Simulation summary

hydroxylated monoclinic HfO2(-111), with 2.3 terminal OH and 2.3 bridging OH per nm², then modified (OH replaced by Cl: 0.8 per nm²), recoil ejection of Hf from the surface, kick along the outward normal to the Hf atom, which has 6 Hf-O and 1 Hf-Cl bonds to the surface and lies 1.91 Å below the highest atom, 1.31 nm² cell at 0 K, one trajectory after a recoil of 23.75 eV, the departing fragment being the kicked atoms with any ligands that hung on them, less any that have broken away by r2SCAN molecular dynamics → height gained by the departing fragment at t = 10.3 fs 0.51 Å, height gained by the departing fragment at t = 20.8 fs 1.00 Å, height gained by the departing fragment at t = 32.8 fs 1.51 Å, height gained by the departing fragment at t = 46.3 fs 2.00 Å, height gained by the departing fragment at t = 64.3 fs 2.53 Å, height gained by the departing fragment at t = 86.8 fs 3.00 Å